Calculated properties

Compound	Symmetry	System	Method	Result
RuCuAl	F-43m	(110) surface, 7.9 Å film	PW91	calculated energy gap 0.0 eV
cubic rubidium fluoride(001) surface	Fm3̄m, No. 225	8.2 Å film	DFT-LDA	nearest-neighbor distance averaged over all atoms 2.709 Å; slab thickness d between the centres of the outermost atoms 5.455 Å; min. internuclear distance 2.691 Å